Calculated properties

HSE06+D3(BJ) gives a 2D sheet of S1 Se5 Sn2 Ta1 in Cm, monoclinic (2L) a density of states within about 0.2 eV of the Fermi level of 0.149 states/eV per atom.

optB86b-vdW predicts that In substituting for Al (next to 6 Ca and 3 Mg) in CaMgAl in P-62m (1 in 9) has a density of states within about 0.4 eV of the Fermi level of 0.539 states/eV per atom.

r2SCAN gives a Ga_Si center in Ge3 Si3 Ti10 in P-62m, hexagonal (1 in every 6 substituted) a lattice constant a of 7.504 Å, a lattice constant c of 5.171 Å, a mean distance from the doped site to its 11 nearest neighbours of 2.762 Å and a change in volume per atom of 0.536 %.

TM predicts that Hf1 S2 Se1 Te3 Zr2 in Cm, monoclinic (remark: doubtful: it includes the strain energy of another functional's geometry) has a formation energy of -1.2 eV/atom.

HSEsol predicts that a V_Mg⁰ center in K2 Mg1 Sn1 Te4 in I-42m, tetragonal (periodic cell with 32 atoms) has a calculated widest gap near the Fermi level of 0.910 eV and a largest spin moment on one atom of 0.320 μB.

r2SCAN+D3(BJ)-ATM+SOC predicts that a K_Cs center (next to 2 Cs and 8 I) in Cs3 I6 La1 in P4_2/m, tetragonal (1 in every 12 substituted) (remark: doubtful: it includes the strain energy of another functional's geometry) has a substitution energy of 0.4 eV.

MACE-MPA-0+D3(BJ) (machine-learned potential) gives Ga1 In5 S3 Se3 in P3m1, trigonal a bulk modulus of 29 GPa.

HISS gives a (100) slab of Ba1 O2 Zn1 in Pna2_1, orthorhombic (d_slab = 9.5 Å) an ionization potential of 3.9 eV.

r2SCAN+rVV10 gives a (100) slab of Co1 Ni5 Rh4 in C2/m, monoclinic (d_slab = 19.1 Å) a magnetic moment of 1.0 μB/atom.

rMS-RPBEl gives Al4 As3 Sc1 Se3 in Pmm2, orthorhombic (remark: doubtful) an electron effective mass of 0.64 m_e.

r2SCAN gives a V_Pt⁰ center in Ca2 Pt3 Rh1 in R-3m, rhombohedral (periodic cell with 24 atoms) a mean outward shift of the defect site's first shell of neighbours of 0.010 Å and a largest shift of a host atom of 0.060 Å.

PBEsol predicts that a (001) slab of Co2 Pt1 in I4_1/amd, tetragonal (d_slab = 21.9 Å) has a work function of 5.1 eV.